Computed values

BiSbSTe2 (P2/m) | r2SCAN+D3(BJ) | mean electron effective mass: 0.10 m_e
Ir3PtAl4 intermetallic (Pmmm) | HSE06 | volume: 13.6 Å³/atom
InGa3AlAs5 (indium gallium aluminum arsenide) (R3m) | GFN1-xTB (tight binding) | lowest optical phonon at the zone centre (negative if imaginary): 22.31 cm⁻¹
SiC (P42/mnm), -3% [100] uniaxial strain | evGW@r2SCAN | calculated smallest direct gap: 3.797 eV; vs experiment: unstrained SiC (3C, F-43m): smallest direct gap = 6.0 eV (298 K)
AgH (P63/mmc) | WC | density of states within about 0.2 eV of the Fermi level: 0.135 states/eV per atom
MnCo2Sn3 intermetallic (Cmmm) | PBEsol | density of states within about 0.2 eV of the Fermi level: 0.637 states/eV per atom | spin polarisation near the Fermi level: -15.24 % | shear modulus (Hill average): 61.59 GPa | Young's modulus (Hill average): 159.1 GPa | largest spin moment on one atom: 2.591 μB | Poisson's ratio (Hill average): 0.291
ZrSi2-type HfSi2, +1% (010) biaxial strain | PET-OMat-S (machine-learned potential) | lowest optical phonon at the zone centre (negative if imaginary): 101.6 cm⁻¹
LiLuAg (P-62m) | HSE06 | formation energy: -0.17 eV/atom
W4Nb3Mo intermetallic (Cm), +0.75% (001) biaxial strain | PBEsol | density of states within about 0.2 eV of the Fermi level: 0.472 states/eV per atom | energy relative to the unstrained cell: 2.308 meV/atom | mean in-plane stress, positive in tension: 3.051 GPa
RbLuTe2 (rubidium lutetium telluride) (P63/mmc) | PBEsol | calculated band gap: 1.20 eV
HgBe3S2Se2 (Pmm2), under biaxial strain of +1.6% in the (001) plane, other dimensions fixed | LDA | energy relative to the unstrained cell: 4.672 meV/atom | mean in-plane stress, positive in tension: 2.674 GPa
Ag2CaGeCl6 (R3) | PBEsol | elastic constant C33: 48.47 GPa | elastic constant C44: 9.81 GPa | Poisson's ratio (Hill average): 0.409 | longitudinal speed of sound in a polycrystal: 3.727 km/s | transverse speed of sound in a polycrystal: 1.461 km/s | elastic Debye temperature: 170.4 K
MoPt2 (Immm), +1.6% biaxial strain in the (100) plane, other dimensions held | HSE06 | density of states within about 0.2 eV of the Fermi level: 0.503 states/eV per atom | mean Fermi velocity: 6.336 10⁵ m/s | energy relative to the unstrained cell: 16.75 meV/atom | mean in-plane stress, positive in tension: 10.76 GPa
BaNi3 intermetallic (R-3m), -2% [0001] uniaxial strain | r²SCAN | calculated band gap: 0.00 eV
InBiTa2O8 (P-1), -1.6% biaxial strain in the (001) plane | MACE-MPA-0 (machine-learned potential) (remark: without LO-TO splitting) | highest zone-center phonon frequency: 830 cm-1
delta′-NbN (P63/mmc), -1.5% [1-100] uniaxial strain | CHGNet 0.3.0 (machine-learned potential) | energy relative to the unstrained cell: 0.818 meV/atom | uniaxial stress, positive in tension: -1.326 GPa